Simulation summary

Calculations on a C atom (in C4F4; bonded to 2 F and C, and to O of the surface) of reacted hexafluorobutadiene (split into C4F4 (on Hf and O) and 2 × F (on Hf)) on bare (001) surface of monoclinic HfO2 (θ = 0.95 nm⁻²) with r2SCAN ΔSCF on r2SCAN+rVV10 geometries (remark: not checked against measurements; the surface is metastable, as it has a lower form; other products may be lower; less sure, as electrons probably drifted into a level that the hole pulls down) yield a C 1s binding energy minus that of C bonded to 2 F and C in gaseous C4F6 of 0.45 eV and a final-state contribution to the C 1s core-level shift relative to C bonded to 2 F and C in gas-phase C4F6 of -1.03 eV.
With RPBE ΔSCF on r2SCAN+rVV10 geometries, we obtain for a C atom (bonded to 3 H and C; one of 2 alike) of intact adsorbed acetylacetone (enol) on bare TiN(100) (coverage 0.86 per nm²) (remark: not checked against measurements; the hole is probably overscreened in this small cell) a core-level C 1s binding-energy shift (relative to C bonded to 3 H and C in gaseous Hacac, a mean over 2 such atoms, after adding the adsorbate-free surface's work function) of -3.04 eV.
Calculations on a C atom (in C8H20N2OTa; bonded to 2 H, N and C; C-N 1.46 Å, C-C 1.52 Å) of the adsorbed product of the step O-Ta(NtBu)(NEt2)2* + H2O → O-Ta(NtBu)(NEt2)(OH)* + HNEt2 (earlier: Ta(NtBu)(NEt2)3 binds at O-H and loses NEt2 as HNEt2) on amorphous Ta2O5 with 4.7 OH per nm² (coverage 0.79 per nm²) with r2SCAN ΔSCF on r2SCAN+rVV10 geometries (remark: not checked against measurements; one small patch, and a learned potential made the glass; the surface is metastable, as it has a lower form; the product may have lower forms) yield a core-level C 1s binding-energy shift (relative to C bonded to 2 H, N and C in gaseous Ta(NtBu)(NEt2)3, a mean over 6 such atoms) of -0.73 eV, an initial-state part of the C 1s shift (relative to C bonded to 2 H, N and C in gaseous Ta(NtBu)(NEt2)3, a mean over 6 such atoms) of 0.06 eV and a final-state (screening) part of the C 1s shift (relative to C bonded to 2 H, N and C in gaseous Ta(NtBu)(NEt2)3, a mean over 6 such atoms) of -0.79 eV.
Calculations on a C atom (bonded to 2 C and N) of intact adsorbed aniline on fluorinated wurtzite ZnO(10-10), with 11.9 F per nm² (coverage 0.75 per nm²) with HSE06 ΔSCF on r2SCAN+rVV10 geometries (remark: not checked against measurements; the surface is metastable, as it has a lower form; a bond of the surface opens) yield a ΔBE(C 1s) vs. C bonded to N and 2 C in C6H5NH2(g) of 0.96 eV.
Calculations on a C atom (bonded to H and 3 C; one of 3 alike) of intact adsorbed Al(iBu)3 on hydroxylated α-Al2O3(0001) slab carrying 15.3 bridging OH groups per square nanometer of surface (θ = 0.73 nm⁻²) with PBEsol ΔSCF on r2SCAN+rVV10 geometries (remark: not checked against measurements) yield a core-level C 1s binding-energy shift (relative to C bonded to H and 3 C in gaseous Al(iBu)3) of -1.67 eV.
With r2SCAN ΔSCF on r2SCAN+rVV10 geometries, we obtain for a C atom (in C8H26N4Zr; bonded to 3 H and N; one of 8 alike) of reacted Zr(NMe2)4 (turned into C8H26N4Zr (with H2 from the slab, on O)) on (101) face of alpha-cristobalite SiO2 carrying 4.9 hydroxyls per square nanometre as single silanols (θ = 0.61 nm⁻²) (remark: not checked against measurements; other products may be lower) a C 1s XPS binding-energy shift referenced to the 8-atom mean for C bonded to 3 H and N in gaseous Zr[N(CH3)2]4 of 0.46 eV, an initial-state part of the C 1s shift (relative to C bonded to 3 H and N in gaseous Zr(NMe2)4, a mean over 8 such atoms) of 1.02 eV and a final-state (screening) component of the C 1s core-level shift relative to C bonded to 3 H and one N neighbour in gaseous tetrakis(dimethylamido)zirconium, averaged over 8 such atoms of -0.56 eV.
Calculations on a C atom (in CH4GaO; bonded to 3 H and Ga) of the adsorbed product of the step O-GaMe2* + H2O → O-GaMe(OH)* + CH4 (earlier: GaMe3 binds at O-H and loses Me as CH4) on (111) facet of In2O3 in the bixbyite structure, hydroxylated to 3.4 bridging OH per nm² (θ = 0.56 nm⁻²) with r2SCAN ΔSCF on r2SCAN+rVV10 geometries (remark: not checked against measurements; the product may have lower forms) yield a chemical shift ΔEb of the C 1s core level relative to C with 3 H and one Ga as bonded neighbours in an isolated Ga(CH3)3 molecule of -1.15 eV, a ΔEi of the C 1s level w.r.t. C bonded to 3 H and Ga in gaseous GaMe3 of -0.21 eV and a final-state relaxation contribution to the C 1s BE shift with respect to the C atom bonded to 3 H and Ga in the gas-phase TMG molecule of -0.94 eV.
Calculations on a C atom (bonded to 3 H and N; one of 8 alike) of intact adsorbed Ti(NMe2)4 on F-terminated Si(100)-(2×1) (one F per dimer atom) (θ = 0.85 nm⁻²) with HSE06 ΔSCF on r2SCAN+rVV10 geometries (remark: not checked against measurements; partly dissociated, with a bond stretched by over 18%; at best metastable, as a reacted form is lower) yield a C 1s core-level shift vs. C bonded to 3 H and N in gas-phase Ti(NMe2)4, averaged over 8 such atoms of 0.94 eV.
Calculations on a vanadium dopant on a silicon site in 4H-SiC (4H polytype, charge +1, on the Si site with 4 C at 1.89 to 1.90 Å, atom: C with 1 V at 1.91 Å and 3 Si at 1.91 Å, 1.9 Å from the defect) with r2SCAN ΔSCF (remark: such values missed their lab check) yield a ΔEB(C 1s) relative to the same site in the perfect lattice of 0.47 eV, a ΔEB(C 1s) relative to the perfect-crystal C site average of 0.45 eV, an initial-state contribution to the C 1s core-level shift relative to the same site in the perfect crystal of 0.78 eV and a core-hole screening component of the carbon 1s XPS chemical shift vs. the same crystallographic site in the defect-free crystal of -0.31 eV.
With r2SCAN ΔSCF on r2SCAN+rVV10 geometries, we obtain for a C atom (bonded to H, 2 C and Ru; one of 7 alike) of intact adsorbed RuCp2 on pristine β-Si3N4(0001) (θ = 0.67 nm⁻²) (remark: not checked against measurements; the surface is metastable, as it has a lower form; partly dissociated, with a bond stretched by over 18%) a core-level C 1s binding-energy shift (relative to C bonded to H, 2 C and Ru in gaseous RuCp2) of 0.75 eV, an initial-state part of the C 1s shift (relative to C bonded to H, 2 C and Ru in gaseous RuCp2) of 1.92 eV and a final-state (screening) part of the C 1s shift (relative to C bonded to H, 2 C and Ru in gaseous RuCp2) of -1.17 eV.
With r2SCAN ΔSCF on r2SCAN+rVV10 geometries, we obtain for a C atom (bonded to H, O and 2 C; one of 4 alike) of intact adsorbed Ti(OiPr)4 on clean Mo(110) surface (θ = 0.65 nm⁻²) (remark: not checked against measurements) a core-level C 1s binding-energy shift (relative to C bonded to H, O and 2 C in gaseous Ti(OiPr)4, after adding the adsorbate-free surface's work function) of -0.38 eV, an initial-state part of the C 1s shift (relative to C bonded to H, O and 2 C in gaseous Ti(OiPr)4, after adding the adsorbate-free surface's work function) of 1.69 eV and a final-state (screening) part of the C 1s shift (relative to C bonded to H, O and 2 C in gaseous Ti(OiPr)4, after adding the adsorbate-free surface's work function) of -2.07 eV.
Calculations on a C atom (bonded to 3 H and C; one of 12 alike) of intact adsorbed Hf(OtBu)4 on clean Ru(0001) surface (θ = 0.63 nm⁻²) with r2SCAN ΔSCF on r2SCAN+rVV10 geometries (remark: not checked against measurements) yield a core-level C 1s binding-energy shift (relative to C bonded to 3 H and C in gaseous Hf(OtBu)4, after adding the adsorbate-free surface's work function) of -0.57 eV, an initial-state part of the C 1s shift (relative to C bonded to 3 H and C in gaseous Hf(OtBu)4, after adding the adsorbate-free surface's work function) of 1.71 eV and a final-state (screening) part of the C 1s shift (relative to C bonded to 3 H and C in gaseous Hf(OtBu)4, after adding the adsorbate-free surface's work function) of -2.28 eV.
With r2SCAN ΔSCF on r2SCAN+rVV10 geometries, we obtain for a C atom (in C2H5; bonded to 2 H and C, and to Ge of the surface) of reacted ZnEt2 (split into C2H6OZn (with OH from the slab, on O) and C2H5 (on Ge)) on Ge(100)-2×1 surface saturated with H–Ge–Ge–OH dimers, all oriented the same way within a row (θ = 0.78 nm⁻²) (remark: not checked against measurements; other products may be lower) a C 1s chemical shift relative to C bonded to 2 H, C and Zn in gas-phase Zn(C2H5)2 of -0.77 eV, an initial-state C 1s CLS relative to C bonded to 2 H, C and Zn in gas-phase DEZn of 1.21 eV and a final-state (screening) part of the C 1s shift (relative to C bonded to 2 H, C and Zn in gaseous ZnEt2) of -1.98 eV.
With CCSD(T) with a fixed core hole on r2SCAN+rVV10 geometries, we obtain for a C atom (bonded to 3 H and C) of gaseous butanol (BuOH) (isolated molecular species) a C 1s binding energy shift relative to C bonded to 4 H in gas-phase CH4 of -0.41 eV.
Calculations on a C atom (bonded to 2 H, C and S) of intact adsorbed EtSH on chlorinated rutile TiO2(110), with 2.6 terminal Cl and 2.6 bridging Cl per nm² (coverage 0.87 per nm²) with HSE06 ΔSCF on r2SCAN+rVV10 geometries (remark: not checked against measurements) yield a C 1s chemical shift relative to C bonded to 2 H, C and S in gas-phase ethyl mercaptan of -0.24 eV.
With PBEsol ΔSCF on r2SCAN+rVV10 geometries, we obtain for a C atom (bonded to H and 2 C; one of 5 alike) of intact adsorbed MgCp2 on clean Co(0001) surface (θ = 1.19 nm⁻²) (remark: not checked against measurements; partly dissociated, with a bond stretched by over 18%; at best metastable, as a reacted form is lower) a core-level C 1s binding-energy shift (relative to C bonded to H, 2 C and Mg in gaseous MgCp2, after adding the adsorbate-free surface's work function) of -0.77 eV.